- V2SSe3 (Pmm2): HSE06+D3(BJ) net magnetization 0.33 μB/atom
- Mn3Se4 (No. 227): PBEsol+SOC net magnetization 0.44 μB/atom
- SrMgSi (No. 62): revM11 (remark: doubtful) theoretical bandgap energy 4.25 eV
- Lu2C (R-3m), on the lattice of Y2C: r2SCAN elastic stiffness constant C13 2.64 GPa, elastic stiffness constant C33 78.77 GPa, elastic stiffness constant C44 16.00 GPa, isotropic Poisson ratio (VRH) 0.204, longitudinal sound velocity v_l (polycrystalline) 3.250 km s⁻¹, polycrystalline transverse sound velocity 1.981 km s⁻¹
- MnFeCo2Ni4 (Pmm2): r2SCAN density of states within about 0.2 eV of the Fermi energy 0.640 states/eV per atom, spin polarisation of the electronic states near the Fermi level -55.15 %, largest local magnetic moment (spin contribution) 3.594 Bohr magnetons
- In3AlNSb3 (No. 156): MACE-MPA-0 (machine-learned potential) volume per atom 29.2 A^3/atom
- InSnBi (No. 70): LDA theoretical bandgap energy 0.00 eV
- AgC4N3 (Ima2), +1.6% biaxial strain in the (010) plane: r2SCAN+D3(BJ) (remark: doubtful) electron effective mass m* 3.57 mₑ